First-principles data

amorphous oxide of In and Zn in the atomic ratio 2:1, Zn atom (bonded to 4 O; 3.55 Å from the defect) at interstitial H (charge -1; as H on metal; nearest metals Zn at 1.6 Å, Zn at 2.4 Å, In at 2.7 Å, In at 3.3 Å and In at 3.4 Å) by r2SCAN (remark: not checked against measurements; a learned potential made the glass; usually not the lowest form at this charge; without the cell's charged background, about 0.2 eV higher per unit of positive charge; with the core hole its sign may differ) -> Zn 1s XPS binding energy shift (initial-state approximation) referenced to the mean of all Zn sites in the defect-free film -0.06 eV, initial-state Zn 1s core-level binding energy shift relative to the same atom in the defect-free structure -0.08 eV
non-crystalline In–Ga–Zn oxide with [In]:[Ga]:[Zn] = 1:1:4, Zn atom (bonded to 4 O; 3.24 Å from the defect) at an O vacancy holding two H (charge +2; as one H on metal and a hydroxyl; the missing O was bonded to 2 In and 2 Zn; nearest metals In at 1.9 Å, Zn at 2.1 Å, Zn at 2.2 Å, Ga at 3.1 Å and In at 3.2 Å) by r2SCAN (remark: not checked against measurements; a learned potential made the glass; without the cell's charged background, about 0.2 eV higher per unit of positive charge; with the core hole its sign may differ) -> Zn 1s XPS binding energy shift (initial-state approximation) referenced to the mean of all Zn sites in the defect-free film 0.59 eV, initial-state Zn 1s core-level binding energy shift relative to the same atom in the defect-free structure 0.26 eV
amorphous oxide of In and Zn in the atomic ratio 1:1, Zn atom (neighbours O at 1.82, 1.90 and 1.93 Å; nearest metal In at 3.02 Å; 2.03 Å from the defect) at an O vacancy (charge +2; the missing O was bonded to 1 In and 2 Zn; nearest metals Zn at 2.0 Å, In at 2.1 Å, Zn at 2.4 Å, Zn at 3.4 Å and Zn at 3.4 Å) by r2SCAN (remark: not checked against measurements; a learned potential made the glass; includes a lasting rearrangement of the glass; without the cell's charged background, about 0.2 eV higher per unit of positive charge; with the core hole its sign may differ) -> Zn 1s XPS binding energy shift (initial-state approximation) referenced to the mean of all Zn sites in the defect-free film 1.10 eV, initial-state Zn 1s core-level binding energy shift relative to the same atom in the defect-free structure 0.99 eV
amorphous oxide of In and Zn in the atomic ratio 1:3, Zn atom (bonded to 4 O; 3.96 Å from the defect) at an O vacancy (charge 0; the missing O was bonded to 3 In and 1 Zn; nearest metals In at 1.8 Å, In at 2.0 Å, Zn at 2.5 Å, In at 2.7 Å and In at 3.5 Å) by r2SCAN (remark: not checked against measurements; a learned potential made the glass; it may ionize in a larger cell; with the core hole its sign may differ) -> Zn 1s XPS binding energy shift (initial-state approximation) referenced to the mean of all Zn sites in the defect-free film -0.08 eV, initial-state Zn 1s core-level binding energy shift relative to the same atom in the defect-free structure 0.06 eV
am-InGaZnO4, Zn atom (bonded to 4 O; 3.55 Å from the defect) at an O vacancy with one H 4.1 Å away (charge -1; as H on metal; the missing O was bonded to 2 Ga and 1 Zn; the metals nearest to the vacant site are In at 2.0 Å, In at 2.1 Å, In at 2.4 Å, Ga at 2.8 Å and Ga at 3.5 Å) by r2SCAN (remark: not checked against measurements; a learned potential made the glass; it may ionize in a larger cell; metals trap two of the electrons, and in HSE06 such forms are almost never as stable as charge +1; without the cell's charged background, about 0.2 eV higher per unit of positive charge; with the core hole its sign may differ) -> Zn 1s XPS binding energy shift (initial-state approximation) referenced to the mean of all Zn sites in the defect-free film 0.40 eV, initial-state Zn 1s core-level binding energy shift relative to the same atom in the defect-free structure -0.06 eV
amorphous oxide of In and Zn in the atomic ratio 1:2, Zn atom (bonded to 4 O; 2.65 Å from the defect) at interstitial H (charge -1; as a hydroxyl; nearest metals Zn at 2.7 Å, In at 2.7 Å, Zn at 2.8 Å, Zn at 3.1 Å and Zn at 3.1 Å) by r2SCAN (remark: not checked against measurements; a learned potential made the glass; it may ionize in a larger cell; metals trap two of the electrons, and in HSE06 such forms are almost never as stable as charge +1; includes a lasting rearrangement of the glass; without the cell's charged background, about 0.2 eV higher per unit of positive charge; with the core hole its sign may differ) -> Zn 1s XPS binding energy shift (initial-state approximation) referenced to the mean of all Zn sites in the defect-free film -0.34 eV, initial-state Zn 1s core-level binding energy shift relative to the same atom in the defect-free structure -0.17 eV
non-crystalline In–Ga–Zn oxide with [In]:[Ga]:[Zn] = 5:1:6, Zn atom (bonded to 4 O; 3.05 Å from the defect) at interstitial H (charge -1; as a hydroxyl; nearest metals Zn at 2.3 Å, Zn at 2.6 Å, In at 2.7 Å, In at 2.9 Å and In at 2.9 Å) by r2SCAN (remark: not checked against measurements; a learned potential made the glass; it may ionize in a larger cell; metals trap two of the electrons, and in HSE06 such forms are almost never as stable as charge +1; includes a lasting rearrangement of the glass; without the cell's charged background, about 0.2 eV higher per unit of positive charge; with the core hole its sign may differ) -> Zn 1s XPS binding energy shift (initial-state approximation) referenced to the mean of all Zn sites in the defect-free film 0.08 eV, initial-state Zn 1s core-level binding energy shift relative to the same atom in the defect-free structure 0.23 eV
amorphous oxide of In and Zn in the atomic ratio 1:5, Zn atom (bonded to 5 O; 2.79 Å from the defect) at interstitial H (charge +1; as a hydroxyl; nearest metals Zn at 2.3 Å, Zn at 2.4 Å, Zn at 2.6 Å, Zn at 2.7 Å and Zn at 2.8 Å) by r2SCAN (remark: not checked against measurements; a learned potential made the glass; includes a lasting rearrangement of the glass; without the cell's charged background, about 0.2 eV higher per unit of positive charge; with the core hole its sign may differ) -> Zn 1s XPS binding energy shift (initial-state approximation) referenced to the mean of all Zn sites in the defect-free film -0.25 eV, initial-state Zn 1s core-level binding energy shift relative to the same atom in the defect-free structure 0.01 eV
non-crystalline In–Ga–Zn oxide with [In]:[Ga]:[Zn] = 2:3:1, Zn atom (bonded to 4 O; 3.23 Å from the defect) at an O vacancy with one H 2.6 Å away (charge -1; as H on metal; the missing O was bonded to 3 In; the metals nearest to the vacant site are In at 1.5 Å, In at 2.0 Å, In at 2.3 Å, Ga at 3.1 Å and Zn at 3.2 Å) by r2SCAN (remark: not checked against measurements; a learned potential made the glass; metals trap two of the electrons, and in HSE06 such forms are almost never as stable as charge +1; without the cell's charged background, about 0.2 eV higher per unit of positive charge; with the core hole its sign may differ) -> Zn 1s XPS binding energy shift (initial-state approximation) referenced to the mean of all Zn sites in the defect-free film 0.24 eV, initial-state Zn 1s core-level binding energy shift relative to the same atom in the defect-free structure 0.03 eV
amorphous Ga-Zn oxide (Ga:Zn = 2:1), Zn atom (bonded to 4 O; 3.18 Å from the defect) at interstitial H (charge -1; as H on metal; nearest metals Zn at 1.6 Å, Ga at 1.8 Å, Ga at 2.9 Å, Zn at 3.1 Å and Zn at 3.2 Å) by r2SCAN (remark: not checked against measurements; a learned potential made the glass; usually not the lowest form at this charge; without the cell's charged background, about 0.2 eV higher per unit of positive charge; with the core hole its sign may differ) -> Zn 1s XPS binding energy shift (initial-state approximation) referenced to the mean of all Zn sites in the defect-free film -0.37 eV, initial-state Zn 1s core-level binding energy shift relative to the same atom in the defect-free structure -0.10 eV
amorphous oxide of Ga and Zn in the atomic ratio 1:5, Zn atom (with a share of the trapped electrons; neighbours O at 1.96, 1.99 and 2.08 Å; nearest metal Zn at 2.48 Å; 1.87 Å from the defect) at an O vacancy (charge 0; the missing O was bonded to 4 Zn; nearest metals Zn at 1.5 Å, Zn at 1.5 Å, Zn at 1.9 Å, Zn at 2.4 Å and Zn at 3.4 Å) by r2SCAN (remark: not checked against measurements; a learned potential made the glass; with the core hole its sign may differ) -> Zn 1s XPS binding energy shift (initial-state approximation) referenced to the mean of all Zn sites in the defect-free film 0.92 eV, initial-state Zn 1s core-level binding energy shift relative to the same atom in the defect-free structure 0.63 eV
amorphous oxide of Ga and Zn in the atomic ratio 1:1, Zn atom (bonded to 4 O; 2.67 Å from the defect) at an O vacancy holding one H (charge +1; as H on metal; the missing O was bonded to 1 Ga and 3 Zn; nearest metals Ga at 1.9 Å, Zn at 2.1 Å, Zn at 2.7 Å, Ga at 2.8 Å and Zn at 3.1 Å) by r2SCAN (remark: not checked against measurements; a learned potential made the glass; without the cell's charged background, about 0.2 eV higher per unit of positive charge; with the core hole its sign may differ) -> Zn 1s XPS binding energy shift (initial-state approximation) referenced to the mean of all Zn sites in the defect-free film 0.58 eV, initial-state Zn 1s core-level binding energy shift relative to the same atom in the defect-free structure 0.47 eV
non-crystalline In–Ga–Zn oxide with [In]:[Ga]:[Zn] = 3:2:1, Zn atom (bonded to 4 O; 3.19 Å from the defect) at interstitial H (charge -1; as H on metal; nearest metals In at 1.8 Å, In at 1.9 Å, Ga at 2.9 Å, Ga at 3.0 Å and Ga at 3.1 Å) by r2SCAN (remark: not checked against measurements; a learned potential made the glass; usually not the lowest form at this charge; includes a lasting rearrangement of the glass; without the cell's charged background, about 0.2 eV higher per unit of positive charge; with the core hole its sign may differ) -> Zn 1s XPS binding energy shift (initial-state approximation) referenced to the mean of all Zn sites in the defect-free film -0.03 eV, initial-state Zn 1s core-level binding energy shift relative to the same atom in the defect-free structure -0.13 eV
non-crystalline In–Ga–Zn oxide with [In]:[Ga]:[Zn] = 2:1:3, Zn atom (bonded to 3 O and 1 H; to 4 O without the defect; 1.51 Å from the defect) at an O vacancy holding one H (charge -1; as H on metal; the missing O was bonded to 2 In and 2 Zn; nearest metals Zn at 1.5 Å, In at 1.7 Å, Zn at 2.1 Å, In at 2.5 Å and In at 3.5 Å) by r2SCAN (remark: not checked against measurements; a learned potential made the glass; it may ionize in a larger cell; metals trap two of the electrons, and in HSE06 such forms are almost never as stable as charge +1; without the cell's charged background, about 0.2 eV higher per unit of positive charge; with the core hole its sign may differ) -> Zn 1s XPS binding energy shift (initial-state approximation) referenced to the mean of all Zn sites in the defect-free film 0.48 eV, initial-state Zn 1s core-level binding energy shift relative to the same atom in the defect-free structure 0.64 eV
non-crystalline In–Ga–Zn oxide with [In]:[Ga]:[Zn] = 1:4:1, Zn atom (bonded to 4 O; 2.31 Å from the defect) at an O vacancy (charge 0; the missing O was bonded to 1 In, 1 Ga and 1 Zn; nearest metals In at 2.3 Å, Zn at 2.3 Å, Ga at 2.6 Å, Ga at 2.6 Å and Zn at 3.2 Å) by r2SCAN (remark: not checked against measurements; a learned potential made the glass; it may ionize in a larger cell; includes a lasting rearrangement of the glass; with the core hole its sign may differ) -> Zn 1s XPS binding energy shift (initial-state approximation) referenced to the mean of all Zn sites in the defect-free film 0.09 eV, initial-state Zn 1s core-level binding energy shift relative to the same atom in the defect-free structure -0.41 eV
non-crystalline In–Ga–Zn oxide with [In]:[Ga]:[Zn] = 1:1:2, Zn atom (bonded to 4 O; 3.86 Å from the defect) at an O vacancy (charge +2; the missing O was bonded to 1 Ga and 3 Zn; nearest metals Zn at 2.1 Å, Zn at 2.3 Å, Ga at 2.9 Å, Zn at 2.9 Å and Zn at 3.4 Å) by r2SCAN (remark: not checked against measurements; a learned potential made the glass; without the cell's charged background, about 0.2 eV higher per unit of positive charge; with the core hole its sign may differ) -> Zn 1s XPS binding energy shift (initial-state approximation) referenced to the mean of all Zn sites in the defect-free film 0.35 eV, initial-state Zn 1s core-level binding energy shift relative to the same atom in the defect-free structure -0.16 eV
non-crystalline In–Ga–Zn oxide with [In]:[Ga]:[Zn] = 1:3:6, Zn atom (bonded to 4 O; 3.56 Å from the defect) at an O vacancy holding two H (charge +2; as one H on metal and a hydroxyl; the missing O was bonded to 4 Zn; nearest metals Zn at 1.8 Å, Zn at 2.1 Å, Zn at 2.7 Å, Zn at 2.9 Å and Ga at 3.5 Å) by r2SCAN (remark: not checked against measurements; a learned potential made the glass; without the cell's charged background, about 0.2 eV higher per unit of positive charge; with the core hole its sign may differ) -> Zn 1s XPS binding energy shift (initial-state approximation) referenced to the mean of all Zn sites in the defect-free film -0.37 eV, initial-state Zn 1s core-level binding energy shift relative to the same atom in the defect-free structure 0.05 eV
non-crystalline In–Ga–Zn oxide with [In]:[Ga]:[Zn] = 5:1:3, Zn atom (bonded to 4 O; 3.48 Å from the defect) at interstitial H (charge -1; as a hydroxyl; nearest metals Zn at 2.6 Å, Zn at 2.6 Å, In at 2.6 Å, In at 2.6 Å and Ga at 2.7 Å) by r2SCAN (remark: not checked against measurements; a learned potential made the glass; metals trap two of the electrons, and in HSE06 such forms are almost never as stable as charge +1; includes a lasting rearrangement of the glass; without the cell's charged background, about 0.2 eV higher per unit of positive charge; with the core hole its sign may differ) -> Zn 1s XPS binding energy shift (initial-state approximation) referenced to the mean of all Zn sites in the defect-free film 0.19 eV, initial-state Zn 1s core-level binding energy shift relative to the same atom in the defect-free structure -0.01 eV
non-crystalline In–Ga–Zn oxide with [In]:[Ga]:[Zn] = 3:1:1, Zn atom (bonded to 4 O; 2.37 Å from the defect) at interstitial H (charge -1; as a hydroxyl; nearest metals Zn at 2.4 Å, In at 2.6 Å, Ga at 2.6 Å, In at 2.7 Å and In at 2.9 Å) by r2SCAN (remark: not checked against measurements; a learned potential made the glass; metals trap two of the electrons, and in HSE06 such forms are almost never as stable as charge +1; includes a lasting rearrangement of the glass; without the cell's charged background, about 0.2 eV higher per unit of positive charge; with the core hole its sign may differ) -> Zn 1s XPS binding energy shift (initial-state approximation) referenced to the mean of all Zn sites in the defect-free film -0.10 eV, initial-state Zn 1s core-level binding energy shift relative to the same atom in the defect-free structure 0.08 eV
amorphous oxide of Ga and Zn in the atomic ratio 1:2, Zn atom (bonded to 4 O; 2.93 Å from the defect) at interstitial H (charge -1; as H on metal; nearest metals Zn at 1.6 Å, Zn at 1.7 Å, Ga at 2.5 Å, Zn at 2.9 Å and Zn at 2.9 Å) by r2SCAN (remark: not checked against measurements; a learned potential made the glass; usually not the lowest form at this charge; includes a lasting rearrangement of the glass; without the cell's charged background, about 0.2 eV higher per unit of positive charge; with the core hole its sign may differ) -> Zn 1s XPS binding energy shift (initial-state approximation) referenced to the mean of all Zn sites in the defect-free film -0.34 eV, initial-state Zn 1s core-level binding energy shift relative to the same atom in the defect-free structure 0.08 eV
non-crystalline In–Ga–Zn oxide with [In]:[Ga]:[Zn] = 2:1:1, Zn atom (bonded to 5 O; 2.62 Å from the defect) at an O vacancy with one H 3.7 Å away (charge -1; as H on metal; the missing O was bonded to 1 In, 1 Ga and 1 Zn; the metals nearest to the vacant site are In at 2.2 Å, In at 2.6 Å, Ga at 3.3 Å, Zn at 3.6 Å and Ga at 3.8 Å) by r2SCAN (remark: not checked against measurements; a learned potential made the glass; it may ionize in a larger cell; metals trap two of the electrons, and in HSE06 such forms are almost never as stable as charge +1; includes a lasting rearrangement of the glass; without the cell's charged background, about 0.2 eV higher per unit of positive charge; with the core hole its sign may differ) -> Zn 1s XPS binding energy shift (initial-state approximation) referenced to the mean of all Zn sites in the defect-free film -0.14 eV, initial-state Zn 1s core-level binding energy shift relative to the same atom in the defect-free structure 0.15 eV
amorphous In-Ga-Zn oxide (In:Ga:Zn = 1:3:2), Zn atom (bonded to 4 O; 3.67 Å from the defect) at an O vacancy (charge +2; the missing O was bonded to 2 Ga and 1 Zn; nearest metals Ga at 1.9 Å, Zn at 2.6 Å, Ga at 2.6 Å, Ga at 3.3 Å and Zn at 3.4 Å) by r2SCAN (remark: not checked against measurements; a learned potential made the glass; without the cell's charged background, about 0.2 eV higher per unit of positive charge; with the core hole its sign may differ) -> Zn 1s XPS binding energy shift (initial-state approximation) referenced to the mean of all Zn sites in the defect-free film 0.01 eV, initial-state Zn 1s core-level binding energy shift relative to the same atom in the defect-free structure -0.17 eV
amorphous Ga-Zn oxide (Ga:Zn = 5:1), Zn atom (bonded to 5 O; 3.25 Å from the defect) at interstitial H (charge +1; as a hydroxyl; nearest metals Ga at 2.5 Å, Ga at 2.5 Å, Ga at 2.8 Å, Zn at 3.1 Å and Zn at 3.3 Å) by r2SCAN (remark: not checked against measurements; a learned potential made the glass; without the cell's charged background, about 0.2 eV higher per unit of positive charge; with the core hole its sign may differ) -> Zn 1s XPS binding energy shift (initial-state approximation) referenced to the mean of all Zn sites in the defect-free film -0.01 eV, initial-state Zn 1s core-level binding energy shift relative to the same atom in the defect-free structure 0.15 eV